First-principles data

[LAK on r²SCAN geometries] amorphous InGaZnO4, In atom (neighbours O at 2.10, 2.15, 2.18, 2.23, 2.24 and 2.34 Å; nearest metal Ga at 2.98 Å; 4.17 Å from the defect) at interstitial H (charge 0; as H on metal; nearest metals Zn at 1.7 Å, In at 1.9 Å, Ga at 2.8 Å, Zn at 2.8 Å and In at 2.9 Å) (remark: a learned potential made the glass; the structure isn't a minimum in HSE06; the isotropic part lacks core polarization; this form is never the stable one in HSE06): isotropic ¹¹⁵In HFCC = -40.5 MHz, weakest principal hyperfine coupling to the indium-115 nucleus = -39.8 MHz, principal hyperfine parameter Aii of ¹¹⁵In (second largest in magnitude) = -40.3 MHz, principal hyperfine parameter Aii of ¹¹⁵In (largest in magnitude) = -41.3 MHz